Calculated properties

RPBE + transition-state theory with r2SCAN vibrations predicts that Cu3Al [Pmmn] (0.2 at.% excess Al, with the a axis shorter than b) (remark: the same calculation in r2SCAN missed its lab check on diffusion in compounds; leaves out a mechanism that could be faster; a lower path may exist) has a -d ln D/d(1/k$_{BT}$) at 300 °C, D being the net-transport (not tracer) diffusivity of Cu along b of 1.52 eV, a log10 of the mass-transport (non-tracer) diffusion coefficient of Cu along the b axis in cm²/s at 100 °C of -22.2, a log10 of the mass-transport (non-tracer) diffusion coefficient of Cu along the b axis in cm²/s at 300 °C of -15.1 and a log10 of the mass-transport (non-tracer) diffusion coefficient of Cu along the b axis in cm²/s at 400 °C of -13.1.
r2SCAN+rVV10 predicts that HfO$_2$ (polar orthorhombic Pca2₁) doped with Y on 6.25% of the cation sublattice and charge-balanced by vacancies on 1.56% of O sites (single-domain (001) epitaxial film at -3% in-plane biaxial strain, single Hf$_{30}$Y$_2$O$_{63}$ SQS, 1 ∥ long axis, 3 ∥ polarization defined relative to the fluorite phase) (remark: not checked against measurements; functionals disagree widely) has an effective thin-film piezoelectric coefficient d$_{33}$,f (substrate-clamped, along the surface normal) of -1.35 pm/V.
r2SCAN predicts that interstitial O paired with Ni substituting for Cu in Cu [Fm$\bar{3}$m, No. 225] (supercell with 108 lattice sites) has a Ni–O interatomic distance (most energetically favourable geometry identified) of 1.87 Å.
optB88-vdW//r2SCAN+rVV10 gives dicarbonyl(cyclopentadienyl)(ethyl)ruthenium adsorbed on a full inhibitor layer of acetylacetone (enol) (bound by Hacac + NH2* → C5H7O2* + NH3; 3.4 per nm²) on non-crystalline Si$_3$N$_4$ with 4.3 surface NH$_2$ and 4.3 surface NH per square nanometer (A = 1.16 nm² per cell) (remark: not checked against measurements; one patch of a glass that a learned potential made; the slab has a lower form) a molecular ΔE$_{ads}$ (negative for binding) of -0.83 eV.
HSE06 gives a fluorine atom occupying an arsenic lattice site in ZB GaAs (charge +1, spin 1/2, about Cs symmetry, nucleus: Ga with 3 As at 2.45 to 2.48 Å, with the most spin) (remark: this charge is never the stable one) a spin density integrated over the atom's Voronoi cell of 0.407 electrons, a s-projected spin magnetization within the atom's PAW sphere of 0.097 electrons, a site-projected net spin of p character (PAW sphere) of 0.196 electrons and a d-orbital spin population in the atom's PAW sphere of -0.001 electrons.
RPBE//rev-vdW-DF2 gives Hf(N(CH$_3$)$_2$)(NH)* on Hf/N-terminated HfN(100) (remark: the same calculation in rev-vdW-DF2 missed its lab check; the program warned about an electronic state) a formation energy referenced to solid Hf and gas-phase CH$_4$, NH$_3$ and H$_2$ of 1.20 eV.
r2SCAN+rVV10 gives ZrCl4 adsorbed on diamond(100)-(2×1), with one H on each dimer atom (coverage 0.99 per nm², intact) a Bader net charge on the adsorbed molecule or its fragments of -0.01 e and a vacuum level shift ΔE$_{vac}$ due to adsorption of 0.05 eV.
PBEsol on r2SCAN geometries predicts that Mg on Ta's site in amorphous TaC (mean over sites) (remark: not checked against measurements; a learned potential made the glass; other atoms move most in some hops; some hops don't start from their lowest state; only 2 sites gave a value; sites were chosen for an easy hop of the host's atom) has a barrier to jump into a neighbouring Ta vacancy of 0.84 eV and an activation energy of the vacancy hop relative to that of Ta itself (difference in barriers minus vacancy binding) of -0.70 eV.